{"compound": "orthorhombic IrCo3Ti2", "space_group": "#31", "method": "DFT-r2SCAN", "remark": "doubtful: it includes the strain energy of another functional's geometry", "energy of mixing from TiIr2 and TiCo2 in the Pnma structure [meV/atom]": 60.28}
{"compound": "Ba2SrWO6", "space_group": "C2/m", "system": "(010) surface, 12.0 Å film", "method": "DFT-r2SCAN", "ionization energy [eV]": 5.04}
{"compound": "ordered ReO3-type ZrFeF6", "system": "O atom occupying a F lattice site, 16.7% O substitution", "method": "DFT-r2SCAN", "density of states within about 0.4 eV of the Fermi level [states/eV per atom]": 0.000, "net spin moment of the cell [μB]": 5, "largest spin moment on one atom [μB]": 4.017}
{"compound": "Ga2Al2BAs5", "space_group": "R3m", "method": "DFT-HSE06", "volume [Å³/atom]": 21.1}
{"compound": "1T-PtS2", "system": "Ir atom occupying a Pt lattice site, substitution level 1/9", "method": "rVV10", "calculated widest gap near the Fermi level [eV]": 0.282, "calculated gap between filled and empty levels [eV]": 0.000, "measured": "undoped PtS2 (P-3m1): band gap = 0.95 eV (layer-type structure)"}
{"compound": "AlB2-type CrB2", "space_group": "P6/mmm", "system": "Sn substituting for Cr, 5.56% Sn", "method": "DFT-PBEsol", "remark": "doubtful", "density of states within about 0.4 eV of the Fermi level [states/eV per atom]": 0.608, "spin polarisation near the Fermi level [%]": 24.43, "net spin moment of the cell [μB]": 12.31, "largest spin moment on one atom [μB]": 1.284}
{"compound": "chalcopyrite MgSiAs2", "system": "Mn atom occupying a Si lattice site, substitution level 1/8", "method": "r2SCAN+rVV10", "substitution energy [eV]": 1.01}
{"compound": "hexagonal GaTa4GeC2", "space_group": "#187", "system": "Zr atom occupying a Ta lattice site (site 2 of 2), substitution level 1/16", "method": "r2SCAN+rVV10", "density of states within about 0.4 eV of the Fermi level [states/eV per atom]": 0.384}
{"compound": "cubic ZnNi3C", "space_group": "#221", "system": "Ge atom occupying a C lattice site, substitution level 1/8", "method": "DFT (LDA)", "remark": "doubtful: it includes the strain energy of another functional's geometry", "substitution energy [eV]": 1.28}
{"compound": "monoclinic Al2O3", "space_group": "#8", "system": "neutral vacant O site (2-fold site), 30-atom supercell", "method": "PBEsol+D3(BJ)", "calculated widest gap near the Fermi level [eV]": 3.608, "calculated gap between filled and empty levels [eV]": 3.608, "measured": "undoped Al2O3 (phase not stated): band gap = 9.2 eV"}
{"compound": "rhombohedral Ta2BSe2", "space_group": "#166", "system": "2D sheet, 1 monolayer", "method": "LDA (VWN)", "density of states within about 0.2 eV of the Fermi level [states/eV per atom]": 0.366}
{"compound": "orthorhombic Si5C", "space_group": "#36", "system": "neutral vacant C site, 60-atom supercell", "method": "HSE12s", "remark": "doubtful: the average over energy may be far from the value at the Fermi level itself, and can even change the other way", "density of states within about 0.4 eV of the Fermi level [states/eV per atom]": 0.032}